DFT results

Al(111)/Cs2O(0001) junction by r²SCAN+rVV10 -> shortest interatomic distance across the interface 3.82 Å, dipole-induced potential shift at the interface 2.41 eV
Y3Ir/a-HfO2 interface by r²SCAN with HSE06 band edges (remark: a learned potential made the glass; doubtful) -> p-type barrier height 4.58 eV
Fm-3m TiN(100) on F-43m GaSb(110), fit 2 by r²SCAN+rVV10 (remark: this method failed a lab check: work of separation) -> interface separation energy 0.786 J m⁻²
film of ZnF2(100) on NiF2(100) by r²SCAN+rVV10 with HSE06 band edges -> VBO (ZnF2 − NiF2) -1.28 eV, CBO (ZnF2 − NiF2) -1.11 eV